DFT results

compound	space group	system	expt.	method	remark	electron affinity [eV]
Mo1 Se1 Te1	Cm	two-dimensional (2D) nanosheet, 2 layers	-	rev-vdW-DF2	doubtful	4.04
orthorhombic ZnGeN<sub>2</sub>	Pna2<sub>1</sub>	(100) facet, 13.6 Å film	-	PBE	-	4.01
NaNO2	Imm2	(010) surface, 10.8 Å film	-	HSE06@PBE	-	3.66
Bi1 Ge2 Sb1 Te5	Cm	(010) facet, 6.2 Å film	-	PBE	-	3.77
NaC	I41/acd	(110) surface, 7.1 Å film	-	PBE0@PBE	-	0.94
rhombohedral BN	-	two-dimensional (2D) nanosheet, 3 layers	BN (cubic, F-43m): electron affinity -0.3 eV	PBE0@PBE	doubtful	0.52
Sb2 Sn1 Te4	R-3m	two-dimensional (2D) nanosheet, 1 layer	-	r²SCAN	-	4.21
InGaAlAs3	-	(100) film, about 8 Å thick ({100} on the underlying tetragonal axes), with Sb for the outermost As	-	r2SCAN+D3(BJ)	-	3.97
Br1 Cl1 Ti1	P4/nmm	(100) facet, 11.0 Å film	-	vdW-DF-C09	-	3.64
zinc-blende AlAs	F-43m	(110) surface, 4.1 Å film	AlAs (zincblende, F-43m): electron affinity 3.5 eV (298 K)	HSE06	-	3.47
Se4 Ti3	P6<sub>3</sub>/m	(0001) facet, 5.3 Å film	-	PBE	-	4.34
α-cristobalite SiO<sub>2</sub>	-	(001) facet, 8.8 Å film	SiO2 (phase not stated): electron affinity 0.9 eV	PBE+D3	-	3.80
InS	-	sheet	-	HSE06@PBE	-	4.11
Ga1 Se1	P-6m2	two-dimensional (2D) nanosheet, 3 layers	Ga1 Se1 (phase not stated): electron affinity 3.35 eV	r2SCAN+D3(BJ)	-	3.86
CrTaO4	I41md	(110) surface, 9.3 Å film	-	r2SCAN+rVV10	-	5.02
Bi1 Sb1 Se2 Te1	R3m	two-dimensional (2D) nanosheet, 3 layers	-	PBE+D3	-	4.77
O3 Y2	R-3c	(0001) facet, 10.0 Å film	O3 Y2 (Ia-3): electron affinity 1.84 eV	HSE06@PBE	-	0.99
Bi1 S3 Sb1	P2<sub>1</sub>/m	two-dimensional (2D) nanosheet, 3 layers	-	optB88-vdW	-	5.51
ilmenite-type ZnSnO<sub>3</sub>	-	(0001) facet, 19.1 Å film	-	PBE	-	5.26
In2PSb	R3m	(11-20) surface, 8.9 Å film	-	LDA	-	3.92
Al2 As3 In1	I-4m2	(100) facet, 4.1 Å film	-	revPBE	-	3.39
Pb6 S3 Se1 Te2	C2/m	(100) facet, 13.2 Å film	-	PBE	-	3.73
MoS2	-	neutral Mo-on-S antisite in a sheet, 36-atom cell	-	AM05	doubtful	4.35
GeSiO4	Pmn21	(100) surface, 5.6 Å film	-	PBE	-	5.23